Simulation summary

Calculations on TaNbP$_{2}$ (space group #44) with r2SCAN yield an α$_{s}$ (opaque sample) of 50 %, a luminous transmittance of a 10 nm thick film of 22 %, a width of the photon-energy range with hyperbolic dispersion of 0.00 eV and a mean imaginary part of the interband dielectric function from 800 to 2500 nm of 27.